AgInSe2 (103) [I-42d] on an AgGaSe2 (103) [I-42d] substrate was studied in HSE (remark: not checked against measurements), where its valence band lineup (AgInSe2 measured from AgGaSe2) equals -0.01 eV and its conduction band lineup (AgInSe2 measured from AgGaSe2) equals -0.52 eV.

GaN (11-20) [P63mc] on an Al6Ge5 (10-11) [R-3c] substrate was studied in r²SCAN+rVV10 with HSE06 band edges, where its valence band lineup (GaN measured from Al6Ge5) equals -1.86 eV and its conduction band lineup (GaN measured from Al6Ge5) equals 0.54 eV.

Within r²SCAN+rVV10, R-3m Sb2Te3(0001) on R-3 BaSnF6(11-20) is found to have an ideal work of separation (W_sep) of 0.20 J/m², a shortest interatomic distance across the interface of 3.13 Å and an interfacial dipole shift of -0.17 eV.

a V (111) [Im-3m]/Sb2TeSe2 (0001) [R3m] stack was studied in r²SCAN+rVV10, where its shortest interatomic distance across the interface equals 2.69 Å.

a LuPd (110) [Pm-3m]/ZnGeP2 (110) [I-42d] stack was studied in r²SCAN+rVV10, where its shortest interatomic distance across the interface equals 2.59 Å and its interfacial dipole shift equals -1.24 eV.

Within r²SCAN, the interface between amorphous B0.9Nb0.1O1.6 and GaN (remark: a learned potential made the glass) is found to have an insulator density of 1.904 g/cm3 and an ε_∞ of the gate dielectric of 2.176.

Pm-3m NiAl(110) on I-42d ZnSnSb2(110) was studied in r²SCAN+rVV10 with HSE06 band edges (remark: this method failed a lab check: a barrier's change between two metals on one substrate), where its n-SBH equals 0.23 eV and its p-SBH equals 0.13 eV.

Within r²SCAN, the interface between ZrIr3 and InAlP2 (110) is found to have an areal energy density of the interface of -0.02 J/m².

Within a dielectric-dependent hybrid+SOC, the BaTi0.5Ge0.5O3–LaGa0.5In0.5O3 heterointerface on a (001) LaScO3 substrate (remark: this method failed a lab check: barrier for electrons) is found to have a conduction band lineup (LaGa0.5In0.5O3 measured from BaTi0.5Ge0.5O3) of 1.033 eV.

Within r²SCAN+rVV10 with HSE06 band edges, BaMoO4 (001) [I41/a] on a CdS (100) [F-43m] substrate is found to have a valence band lineup (BaMoO4 measured from CdS) of -2.30 eV and a conduction band lineup (BaMoO4 measured from CdS) of 1.11 eV.

Within HSE, CdSnAs2 (100) [I-42d] on an InP (100) [F-43m] substrate, lattice match 2 (remark: not checked against measurements) is found to have a valence band lineup (CdSnAs2 measured from InP) of 0.48 eV and a conduction band lineup (CdSnAs2 measured from InP) of -0.72 eV.

Within r²SCAN with hybrid band edges, the interface between amorphous Ca0.7Be0.3O and GaN (remark: a learned potential made the glass) is found to have a valence band lineup (GaN measured from Ca0.7Be0.3O) of 1.145 eV.

Zr-for-Ti substitution at the C49-TiSi2(010)//Si(001) interface (0.84×10¹⁴ per cm²) was studied in r²SCAN (remark: the contact is strongly strained; an idealized interface; this method failed its lab check), where its segregation energy from bulk C49-TiSi2 equals -0.51 eV.

the interface between WSi2 and Si (100), with Te segregated at the interface was studied in r²SCAN with HSE06 band edges (remark: this method failed its lab check), where its n-SBH equals 0.47 eV and its p-SBH equals 0.65 eV.

Within r²SCAN+rVV10 with HSE06 band edges, BaMg2P2 (0001) [P-3m1] on an YOF (0001) [R-3m] substrate is found to have a valence band lineup (BaMg2P2 measured from YOF) of 4.17 eV and a conduction band lineup (BaMg2P2 measured from YOF) of -0.73 eV.

Within r²SCAN, the interface between Li and CdSe (0001) is found to have an areal energy density of the interface of -3.94 J/m².